Ba2TiTaO6 (Fm-3m), neutral tantalum on the titanium site, 40-site supercell by PBEsol+DMFT => long-time d-shell moment in the paramagnet (maximum over sites) 0.320 μB, largest instantaneous d-electron local moment 1.329 μB
TiCo6Si6 (P6/mmm), (10-11) face, 3.6 Å slab by PBEsol+DMFT => long-time d-shell moment in the paramagnet (maximum over sites) 0.549 μB, largest instantaneous d-electron local moment 1.637 μB, ratio of the quasiparticle effective mass to the band mass 1.673
TiNb2C (P63/mmc) by PBEsol+DMFT => long-time d-shell moment in the paramagnet (maximum over sites) 0.307 μB, largest instantaneous d-electron local moment 1.698 μB, ratio of the quasiparticle effective mass to the band mass 1.182
CaMnGe2O7 (C2), neutral O vacancy (site 2 of 4), 33-atom cell by PBEsol+DMFT => long-time d-shell moment in the paramagnet (maximum over sites) 3.830 μB, largest instantaneous d-electron local moment 3.926 μB
KTi3O6 (P21/m) by PBEsol+DMFT (remark: doubtful: the result may have an error that comes from the set-up or the analysis) => long-time d-shell moment in the paramagnet (maximum over sites) 0.389 μB, largest instantaneous d-electron local moment 1.289 μB, ratio of the quasiparticle effective mass to the band mass 1.229
Ba3Pd2PtMn3Ga3 (Cm) by PBEsol+DMFT => long-time d-shell moment in the paramagnet (maximum over sites) 3.620 μB, largest instantaneous d-electron local moment 3.729 μB
C15 NbCr2 (Fd-3m), Sn substituting for Nb, 1 in 8 by PBEsol+DMFT => long-time d-shell moment in the paramagnet (maximum over sites) 0.242 μB, largest instantaneous d-electron local moment 2.014 μB
ScNiGa2 (Cmcm), (001) face, 6.4 Å slab by PBEsol+DMFT => long-time d-shell moment in the paramagnet (maximum over sites) 0.048 μB, largest instantaneous d-electron local moment 1.012 μB, ratio of the quasiparticle effective mass to the band mass 1.060